Calculated properties

| crystal | system | theory | remark | standard Gibbs energy difference (products − reactants) at 25 °C [kJ/mol] |
|---|---|---|---|---|
| the aqueous conversion of [Zr(C5H8NO4)(OH)3(H2O)] (distorted octahedral, singlet, ligand bound by 2 carboxyl O, protonated at amine N) to [Zr(C5H7NO4)(OH)2(H2O)2] (pentagonal bipyramidal, singlet, ligand bound by 1 amine N and 2 carboxyl O) | balanced by liquid water; ligand, in any protonation state: L-glutamate | r²SCAN-D4/SMD//B3LYP-D4 with no outer waters | not checked against measurements | 13.7 |
| aqueous conversion of [Fe(NO3)(OH)(H2O)4] (octahedral, quintet, ligand bound by 1 O) to [Fe(NO3)(OH)(H2O)3] (octahedral, quintet, ligand bound by 2 O) | balanced by liquid water; ligand, in any protonation state: nitrate | r²SCAN-D4/SMD//B3LYP-D4 with no outer waters | not checked against measurements | -10.0 |
| the aqueous conversion of [Sn(NO3)2(H2O)2] (roughly pentagonal pyramidal, singlet, ligand bound by 4 O) to [Sn(NO3)2(H2O)] (seesaw, singlet, ligand bound by 3 O) | balanced by liquid water; ligand, in any protonation state: nitrate | r²SCAN-D4/SMD//B3LYP-D4 with no outer waters | not checked against measurements | -1.9 |
| aqueous conversion of [Bi(C10H12N2O8)(H2O)2]⁻ (dodecahedral, singlet, ligand bound by 2 amine N and 4 carboxyl O) to [Bi(C10H12N2O8)]⁻ (octahedral, singlet, ligand bound by 2 amine N and 4 carboxyl O) | balanced by liquid water; ligand, in any protonation state: ethylenediaminetetraacetate | r²SCAN-D4/SMD//B3LYP-D4 with no outer waters | not checked against measurements | -12.7 |
| aqueous conversion of [Sc(C6H5O2)(H2O)6]²⁺ (pentagonal bipyramidal, singlet, ligand bound by 1 phenolic O, protonated at phenolic O) to [Sc(C6H5O2)(H2O)7]²⁺ (dodecahedral, singlet, ligand bound by 1 phenolic O, protonated at phenolic O) | balanced by liquid water; ligand, in any protonation state: catecholate | r²SCAN-D4/SMD//B3LYP-D4 with no outer waters | not checked against measurements | 8.3 |
| aqueous conversion of [Zn(C2H6O7P2)(H2O)4] (octahedral, singlet, ligand bound by 2 phosphoryl O, protonated at alcohol O and phosphoryl O ×2) to [Zn(C2H6O7P2)(H2O)3] (trigonal bipyramidal, singlet, ligand bound by 2 phosphoryl O, protonated at alcohol O and phosphoryl O ×2) | balanced by liquid water; ligand, in any protonation state: 1-hydroxyethane-1,1-diphosphonate | ωB97M-V/SMD//B3LYP-D4 with no outer waters | not checked against measurements | 9.3 |
| aqueous conversion of [Co(CH2N5)(CH3N5)(OH)(H2O)3]⁺ (octahedral, singlet, ligand bound by 2 ring N, protonated at ring N) to [Co(CH2N5)2(H2O)4]⁺ (octahedral, quintet, ligand bound by 2 ring N) | balanced by liquid water; ligand, in any protonation state: 5-aminotetrazolate | ωB97M-V/SMD//B3LYP-D4 with 12 explicit outer waters and a learned potential's vibrations | not checked against measurements; unsure by about 10 kJ/mol | 17.0 |
| the aqueous conversion of [Hg(C2H4NO2)2(H2O)2] (distorted octahedral, singlet, ligand bound by 2 amine N and 2 carboxyl O) to [Hg(C2H4NO2)2] (seesaw, singlet, ligand bound by 2 amine N and 2 carboxyl O) | balanced by liquid water; ligand, in any protonation state: glycinate | ωB97M-V/SMD//B3LYP-D4 with no outer waters | not checked against measurements | -16.3 |
| aqueous conversion of [Si(C9H6NO)(OH)4]⁻ (trigonal bipyramidal, singlet, ligand bound by 1 phenolic O) to [Si(C9H6NO)(OH)4]⁻ (octahedral, singlet, ligand bound by 1 phenolic O and 1 ring N) | ligand, in any protonation state: 8-hydroxyquinolinate | ωB97M-V/SMD//B3LYP-D4 with no outer waters | not checked against measurements | 5.2 |
| the aqueous conversion of [Cu(C6H6NO6)(H2O)2]⁻ (octahedral, doublet, ligand bound by 1 amine N and 3 carboxyl O) to [Cu(C6H6NO6)(H2O)2]⁻ (square pyramidal, doublet, ligand bound by 1 amine N and 2 carboxyl O) | ligand, in any protonation state: nitrilotriacetate | r²SCAN-D4/SMD//B3LYP-D4 with no outer waters | not checked against measurements | 10.3 |
| aqueous conversion of [Ag(C3H2O4)2]³⁻ (linear, singlet, ligand bound by 2 carboxyl O) to [Ag(C3H2O4)2]³⁻ (seesaw, singlet, ligand bound by 4 carboxyl O) | ligand, in any protonation state: malonate | PBE0-D3(BJ)/SMD//B3LYP-D4 with no outer waters | not checked against measurements | 7.9 |
| aqueous conversion of [CeF3(H2O)4] (distorted pentagonal bipyramidal, doublet) to [CeF3(H2O)3] (octahedral, doublet) | water gained or lost referenced to the liquid | LC-ωPBE-D3(BJ)/SMD//B3LYP-D4 with no outer waters | not checked against measurements | -10.4 |
| the aqueous conversion of [Co(C7H6N2)(OH)(H2O)3]⁺ (trigonal bipyramidal, quartet, ligand bound by 1 ring N, protonated at ring N) to [Co(C7H6N2)(OH)(H2O)2]⁺ (tetrahedral, quartet, ligand bound by 1 ring N, protonated at ring N) | balanced by liquid water; ligand, in any protonation state: benzimidazole | PBE0-D3(BJ)/SMD//B3LYP-D4 with no outer waters | not checked against measurements | -3.3 |
| aqueous conversion of [Sc(H2PO4)2(H2O)4]⁺ (octahedral, singlet, ligand bound by 2 phosphoryl O, protonated at phosphoryl O ×4) to [Sc(H2PO4)2(H2O)5]⁺ (capped trigonal prismatic, singlet, ligand bound by 2 phosphoryl O, protonated at phosphoryl O ×4) | balanced by liquid water; ligand, in any protonation state: phosphate | ωB97M-V/SMD//B3LYP-D4 with 12 explicit outer waters and a learned potential's vibrations | not checked against measurements; unsure by about 10 kJ/mol | 10.0 |
| aqueous conversion of [Hf(C7H4O3)(H2O)6]²⁺ (square antiprismatic, singlet, ligand bound by 1 carboxyl O and 1 phenolic O) to [Hf(C7H5O3)(OH)(H2O)5]²⁺ (dodecahedral, singlet, ligand bound by 2 carboxyl O, protonated at phenolic O) | balanced by liquid water; ligand, in any protonation state: salicylate | ωB97M-V/SMD//B3LYP-D4 with 12 explicit outer waters and a learned potential's vibrations | not checked against measurements; unsure by about 10 kJ/mol | 55.0 |
| aqueous conversion of [In(C5H8NO2)(H2O)4]²⁺ (octahedral, singlet, ligand bound by 1 amine N and 1 carboxyl O) to [In(C5H9NO2)(OH)(H2O)5]²⁺ (pentagonal bipyramidal, singlet, ligand bound by 1 carboxyl O, protonated at amine N) | balanced by liquid water; ligand, in any protonation state: L-prolinate | LC-ωPBE-D3(BJ)/SMD//B3LYP-D4 with no outer waters | not checked against measurements | 34.9 |
| aqueous conversion of [Hg(C3H2O4)(OH)(H2O)]⁻ (T-shaped, singlet, ligand bound by 1 carboxyl O) to [Hg(C3H3O4)(OH)2]⁻ (T-shaped, singlet, ligand bound by 1 carboxyl O, protonated at carboxyl O) | balanced by liquid water; ligand, in any protonation state: malonate | ωB97M-V/SMD//B3LYP-D4 with no outer waters | not checked against measurements | 12.1 |
| aqueous conversion of [Cr(SO4)(OH)(H2O)4] (octahedral, quartet, ligand bound by 1 sulfuryl O) to [Cr(SO4)(OH)(H2O)3] (octahedral, quartet, ligand bound by 2 sulfuryl O) | balanced by liquid water; ligand, in any protonation state: sulfate | ωB97M-V/SMD//B3LYP-D4 with no outer waters | not checked against measurements | 10.0 |
| the aqueous conversion of [Hf(C4H3O5)(OH)(H2O)3] (distorted capped octahedral, singlet, ligand bound by 1 alcohol O and 2 carboxyl O) to [Hf(C4H4O5)(OH)2(H2O)] (octahedral, singlet, ligand bound by 1 alcohol OH and 2 carboxyl O, protonated at coordinated alcohol O) | balanced by liquid water; ligand, in any protonation state: L-malate | ωB97M-V/SMD//B3LYP-D4 with no outer waters | not checked against measurements | -6.3 |
| aqueous conversion of [ScF3(OH)(H2O)2]⁻ (distorted octahedral, singlet) to [ScF3(OH)(H2O)]⁻ (trigonal bipyramidal, singlet) | water gained or lost referenced to the liquid | ωB97M-V/SMD//B3LYP-D4 with no outer waters | not checked against measurements | 7.1 |
| aqueous conversion of [Ti(SO4)2(H2O)4] (pentagonal bipyramidal, singlet, ligand bound by 3 sulfuryl O) to [Ti(HSO4)(SO4)(OH)(H2O)3] (octahedral, singlet, ligand bound by 2 sulfuryl O, protonated at sulfuryl O) | balanced by liquid water; ligand, in any protonation state: sulfate | LC-ωPBE-D3(BJ)/SMD//B3LYP-D4 with no outer waters | not checked against measurements | -21.4 |
| aqueous conversion of [Fe(C2H8N2)3]³⁺ (octahedral, doublet, ligand bound by 6 amine N) to [Fe(C2H8N2)2(C2H9N2)(OH)]³⁺ (octahedral, doublet, ligand bound by 5 amine N, protonated at amine N) | balanced by liquid water; ligand, in any protonation state: ethylenediamine | PBE0-D3(BJ)/SMD//B3LYP-D4 with no outer waters | not checked against measurements | 30.5 |
| aqueous conversion of [Fe(C6H6NO6)(H2O)2] (distorted octahedral, sextet, ligand bound by 1 amine N and 3 carboxyl O) to [Fe(C6H6NO6)(H2O)] (trigonal bipyramidal, sextet, ligand bound by 1 amine N and 3 carboxyl O) | balanced by liquid water; ligand, in any protonation state: nitrilotriacetate | PBE0-D3(BJ)/SMD//B3LYP-D4 with no outer waters | not checked against measurements | 9.8 |
| the aqueous conversion of [Ba(C4H4O6)(H2O)6] (distorted tricapped trigonal prismatic, singlet, ligand bound by 2 alcohol OH and 1 carboxyl O, protonated at coordinated alcohol O ×2) to [Ba(C4H4O6)(H2O)7] (bicapped square antiprismatic, singlet, ligand bound by 2 alcohol OH and 1 carboxyl O, protonated at coordinated alcohol O ×2) | balanced by liquid water; ligand, in any protonation state: L-tartrate | LC-ωPBE-D3(BJ)/SMD//B3LYP-D4 with no outer waters | not checked against measurements | 24.8 |